Simulation summary

formula  case  functional  remark  mean Si-O bond length at the interface with the substrate, added-atom bonds only [angstrom]  mean Ti-O bond length at the interface with the substrate, added-atom bonds only [angstrom]
C54 TiSi2(001) under a thin melt-quenched SiO2 layer deposited with about 4 extra O atoms per nm²  layer of 42 atoms per nm², mean of 2 samples, 157 Å² surface cell, with a the shortest axis and c the longest  r²SCAN  a learned potential made the layer; the bare face reconstructs in this cell  1.73  2.08
C54 TiSi2(001) with 3.8 O atoms per nm², deposited at random and annealed  mean of 2 samples, 157 Å² surface cell, with a the shortest axis and c the longest  r²SCAN  the bare face reconstructs in this cell  1.73  1.97